## wurtzite indium(III) nitride (P6₃mc), H at an interstitial site, charge state +1, free-carrier scattering neglected, defect concentration 1 × 10²⁰ cm⁻³, directionally averaged
PBEsol (partly with r²SCAN force constants) + T-matrix and Boltzmann transport results
remark: the same calculation in r2SCAN missed its lab check on dopants that give free carriers; the defect's scattering is probably a little low; from a small supercell, whose images affect the defect strongly; the host's gap nearly or wholly closes in this functional; rough, as an atom is too loosely held to be harmonic
lattice thermal conductivity at 300 K with defect scattering from force-constant changes only (defect mass neglected): 60.2 W/mK

## amorphous In-Ga-Zn oxide (In:Ga:Zn = 4:1:1), O atom (bonded to 3 In and 1 Ga at 2.11 to 2.19 Å), defect-free, quenched sample 3
LAK on r²SCAN geometries results
remark: such values missed their lab check; a learned potential made the glass
¹⁷O quadrupolar coupling constant C_Q: -2.19 MHz

## TiAl3 (I4/mmm), Ge migration by the vacancy mechanism, on Al's site, paired with a vacancy of Al
RPBE on r²SCAN geometries results
remark: the same calculation in r2SCAN missed its lab check; an upper bound
Q at fixed vacancy concentration: 0.81 eV

## a-InGaZnO₄ at a low density of 4.75 g/cm³, H atom (neighbours Zn at 1.78 Å (which has 3 O); nearest O at 2.42 and 2.65 Å; H at 2.17 Å) with the most spin in its sphere at an O vacancy holding two H (charge +1; as two H on metals; the missing O was bonded to 1 In and 3 Zn; nearest metals Zn at 1.8 Å, In at 2.0 Å, Zn at 2.1 Å, Zn at 3.0 Å and Zn at 3.1 Å)
DFT (r2SCAN) results
remark: a learned potential made the glass; the structure isn't a minimum in HSE06; this form is never the stable one in HSE06
N_s↑ − N_s↓ in the atom's PAW sphere: 0.275 electrons

## 4H-SiC(112̄0) covered with H, reaction SiHCl(g) + H* → SiH2Cl* (insertion in a surface bond) at a surface Si atom, surface supercell of 1.07 nm²
transition-state theory on ωB97M-V//r²SCAN+rVV10 with a CCSD(T) cluster correction results
remark: not checked against measurements
decadic logarithm of the rate per available site in 1/s, from the gas phase over the barrier, at 1 Torr and 1100 °C: 2.1
decadic logarithm of the rate per available site in 1/s, from the gas phase over the barrier, at 1 Torr and 1350 °C: 2.1
decadic logarithm of the rate per available site in 1/s, from the gas phase over the barrier, at 1 Torr and 1600 °C: 2.1
log10 of the surface reaction rate constant in s⁻¹, starting from the adsorbed state, at 1100 °C: 10.8
log10 of the surface reaction rate constant in s⁻¹, starting from the adsorbed state, at 1350 °C: 11.1
log10 of the surface reaction rate constant in s⁻¹, starting from the adsorbed state, at 1600 °C: 11.2

## wolfram (W) (Im3̄m), tensile loading in the [211] direction, uniaxial stress state
DFT (r2SCAN) results
interatomic distance for the most elongated W–W neighbor pair under 12.5% tensile strain: 3.056 Å
interatomic distance for the most elongated W–W neighbor pair under 15% tensile strain: 3.112 Å
interatomic distance for the most elongated W–W neighbor pair under 16.2% tensile strain: 3.134 Å
interatomic distance for the most elongated W–W neighbor pair under 17.5% tensile strain: 3.156 Å
interatomic distance for the most elongated W–W neighbor pair under 18.8% tensile strain: 3.175 Å
interatomic distance for the most elongated W–W neighbor pair under 20% tensile strain: 3.181 Å

## non-crystalline In–Ga–Zn oxide with [In]:[Ga]:[Zn] = 3:1:2, O atom (bonded to 2 In and 2 Zn; 3.33 Å from the defect) at an O vacancy holding one H (charge +1; as H on metal; the missing O was bonded to 3 In and 1 Zn; nearest metals Zn at 2.0 Å, In at 2.2 Å, In at 2.5 Å, In at 2.5 Å and In at 3.6 Å)
HSE06 on r²SCAN geometries results
remark: such values missed their lab check; a learned potential made the glass
¹⁷O quadrupolar coupling constant C_Q: -2.53 MHz

## OSG (SiCOH) with two methyl groups per three Si atoms (modeled as Si₂₇C₁₈O₄₅H₅₄), one He atom, site of lowest insertion energy in one supercell, nearest atom of the unperturbed glass 2.96 Å from its center, tightest contact He–O 2.98 Å
PBE0-D3(BJ) on r²SCAN+rVV10 geometries results
remark: not checked against measurements; the glass is a bond-switching model
solution energy (relative to the free gas, negative if bound): -0.05 eV

## SiOCH model surface of methylated a-SiO₂ (2.8 Si-CH₃/nm², 1.4 OH/nm²), reaction O-H* + butanal → O-(butanal·H)*, supercell area of 1.45 nm²
optB88-vdW//r²SCAN+rVV10 results
remark: r2SCAN+rVV10 missed its lab check on barriers; one patch of a glass that a learned potential made; the slab may have a lower form
activation barrier from the adsorbed state: 1.61 eV
transition-state energy referenced to the reactants at infinite separation: 0.60 eV

## reaction Ru(CH2CHCHCH2)(PhEt)(g) + 8 H2O(g) → Ru(s) + PhEt(g) + 4 CO2(g) + 11 H2(g), PhEt: ethylbenzene
ωB97M-V with measured sublimation enthalpies results
remark: this method missed its lab check
298 K reaction enthalpy: 1.72 eV

## a-InZnO (In:Zn = 1:5), Zn atom (neighbours O at 1.93, 1.94, 1.95 and 2.09 Å; nearest metal Zn at 2.68 Å; 3.91 Å from the defect) at interstitial H (charge +1; as a hydroxyl; nearest metals Zn at 2.4 Å, Zn at 2.5 Å, Zn at 2.6 Å, Zn at 2.6 Å and Zn at 2.7 Å)
r²SCAN ΔSCF results
remark: not checked against measurements; a learned potential made the glass; includes a lasting rearrangement of the glass; without the cell's charged background, about 0.2 eV higher per unit of positive charge
ΔE_B(Zn 2p) with respect to the pristine-film Zn average: -0.09 eV

## reaction of [Cu(H₂O)₆]²⁺ with C₄H₄NO₂⁻ in water to give [Cu(C₄H₄NO₂)(H₂O)₄]⁺ and 2 H₂O, ligand, in any protonation state: succinimidate
ωB97M-V/SMD//B3LYP-D4 with 12 explicit outer waters results
remark: this method missed its lab check; the method's mean absolute error on like measurements is 1.8 log units; a structure keeps a stray imaginary mode
base-10 logarithm of the binding constant K at 25 °C: 7.1
standard reaction Gibbs energy at 25 °C: -40.8 kJ mol⁻¹

## Langmuir–Hinshelwood step CH₃CH₂OH* + F* → CH₃CH₂O* + HF* on the (110) surface of Mo precovered with 10.7 F per nm², A = 1.12 nm²
harmonic transition-state theory on RPBE//rev-vdW-DF2 results
remark: the layer rearranges into a higher form than its reference, and a lower one may exist; the layer has a lower arrangement that the search missed
lg(k_f/s⁻¹) at 200 °C, site-normalised, unit coverages: 4.3
lg(k_f/s⁻¹) at 300 °C, site-normalised, unit coverages: 6.0
lg(k_f/s⁻¹) at 400 °C, site-normalised, unit coverages: 7.2

## the aqueous equilibrium [Ru(H2O)6]³⁺ + C6H4N3⁻ ⇌ [Ru(C6H5N3)(OH)(H2O)4]²⁺ + H2O, ligand, in any protonation state: benzotriazole
PBE0-D3(BJ)/SMD//B3LYP-D4 with 12 explicit outer waters results
remark: the same calculation in ωB97M-V/SMD missed its lab check; the method's mean absolute error on like measurements is 2.2 log units
base-10 logarithm of the binding constant K at 25 °C: 14.2

## tantalum monocarbide (TaC) (Fm3̄m), aluminum atoms randomly occupying tantalum lattice sites, c = 12.0/100 per lattice site, or 24% relative to Ta sites only
DFT (PBEsol) results
typical spacing from one aluminum atom to the closest other aluminum atom: 3.02 Å
typical nearest-neighbor distance from Al to Ta: 3.06 Å
typical nearest-neighbor distance from Al to C: 2.13 Å
typical spacing from one tantalum atom to the closest other tantalum atom: 3.09 Å
typical nearest-neighbor distance from Ta to C: 2.19 Å
typical spacing from one carbon atom to the closest other carbon atom: 3.05 Å

## a rearranged form of bare β-Si3N4(0001), after replacing 2 N by 3 O at 0.7 places per nm², 1.50 nm² cell
r²SCAN+rVV10 results
⟨q_Bader⟩, added O, CN_Si = 2: -1.66 e
average O–Si bond length of added O bonded to 2 Si: 1.667 Å